DFT results

The (010) surface of AgGaSTe (Cc) (12.7 Å film) was studied in r²SCAN+SOC (remark: doubtful: it includes the strain energy of another functional's geometry), where its surface energy equals 0.32 J/m2.

The (010) face of Se3V2 (Cm) (20.6 Å film) was studied in GGA-PBEsol, where its surface energy equals 0.39 J/m2.

Within DFT-LDA, the (100) face of Pb3Se2Sn2Te3 (C2/m) (12.8 Å film) (remark: doubtful: it includes the strain energy of another functional's geometry) is found to have a surface energy of 0.58 J/m2.

Within r2SCAN meta-GGA, the (100) surface of Pd8SbP2 (C2/m) (7.1 Å film) is found to have a surface energy of 1.15 J/m2.

Within DFT-LDA, the (110) face of NpSb2 (Cmce) (8.6 Å film) (remark: doubtful: it includes the strain energy of another functional's geometry) is found to have a surface energy of 0.90 J/m2.

Within GGA-PBEsol, the (100) face of Mo5Ta3 (I4mm) (9.0 Å film) is found to have a surface energy of 3.03 J/m2.

The (100) face of Bi2KO4Rb (C2) (16.3 Å film) was studied in HSE06 hybrid DFT, where its surface energy equals 0.39 J/m2.

The (11-20) face of Al2O6W (P-31m) (7.2 Å film) was studied in r2SCAN meta-GGA (remark: doubtful: the cell's symmetry or starting geometry may have kept it from a lower structure), where its surface energy equals 1.59 J/m2.

The (001) face of Al4FeLa (Pmma) (20.7 Å film) was studied in AM05 (remark: doubtful: it includes the strain energy of another functional's geometry), where its surface energy equals 1.33 J/m2.

The (001) face of Cl4KTl (I41/a) (3.8 Å film) was studied in mBEEF (remark: doubtful: it includes the strain energy of another functional's geometry), where its surface energy equals 0.12 J/m2.

Within PET-OMAD-S (machine-learned potential), the (100) surface of CaPtCuGa2 (I-4m2) (8.2 Å film) is found to have a surface energy of 0.96 J/m2.

The (110) face of As2BaGe (I-42d) (13.2 Å film) was studied in GGA-PBEsol, where its surface energy equals 0.46 J/m2.

The (100) face of CSi7 (I-42m) (7.8 Å film) was studied in HSE06 hybrid DFT (remark: doubtful: it includes the strain energy of another functional's geometry), where its surface energy equals 1.87 J/m2.

The (010) face of Be2SSe4Zn3 (Cm) (7.6 Å film) was studied in HISS (remark: doubtful: it includes the strain energy of another functional's geometry), where its surface energy equals 0.40 J/m2.

The (010) surface of Sc3Cu (Pnma) (8.7 Å film) was studied in vdW-DF-cx (remark: doubtful: it includes the strain energy of another functional's geometry), where its surface energy equals 1.79 J/m2.

Within PET-OMat-S (machine-learned potential), the (110) surface of Hf3TaMn4 (P4/mmm) (8.7 Å film) is found to have a surface energy of 1.98 J/m2.

Within rev-vdW-DF2, the (0001) face of InMg2Ru (P63/mmc) (8.3 Å film) (remark: doubtful: it includes the strain energy of another functional's geometry) is found to have a surface energy of 1.05 J/m2.

Within r²SCAN+SOC, the (110) face of CuGa2Pd3 (P4/mmm) (8.9 Å film) (remark: doubtful: it includes the strain energy of another functional's geometry) is found to have a surface energy of 1.04 J/m2.

The (001) surface of NbWMo2C2 (P21) (18.2 Å film) was studied in optB88-vdW (remark: doubtful: it includes the strain energy of another functional's geometry), where its surface energy equals 3.32 J/m2.

The (001) face of O6Ta2Ti (P42/mnm) (8.9 Å film) was studied in r²SCAN+rVV10 (remark: doubtful: it includes the strain energy of another functional's geometry), where its surface energy equals 1.84 J/m2.

The (110) surface of CaSn2S3 (I4/mmm) (5.7 Å film) was studied in r²SCAN+SOC (remark: doubtful: the reference from which the result counts may be unsound), where its surface energy equals 0.14 J/m2.

The (100) surface of CuZn2Al (Pmmn) (4.3 Å film) was studied in r2SCAN meta-GGA, where its surface energy equals 0.89 J/m2.

Within GGA-PBEsol, the (010) face of Au5GaSc6 (Cmmm) (7.1 Å film) is found to have a surface energy of 1.26 J/m2.

Within HSE12s+SOC, the (110) face of ScZn2Zr (Fm-3m) (9.3 Å film) (remark: doubtful: it includes the strain energy of another functional's geometry) is found to have a surface energy of 1.60 J/m2.